compound, space group, system, method, remark, ⁴⁵Sc quadrupolar coupling constant CQ [MHz]
o-hafnia, "Pca21, No. 29", "fluorine–scandium complex (F_O–Sc_Hf), charge -1, spin 1/2, on the O site with 3 Hf at a mean 2.10 Å, about C1 symmetry, nucleus: Sc with 6 O at 2.11 to 2.36 Å and 1 F at 2.14 Å, part of the defect, 3.89 Å from the atom with the most spin", PBEsol on HSE06 geometries, not checked against measurements; this charge is never the stable one; the electron may be partly the host's own, 13.2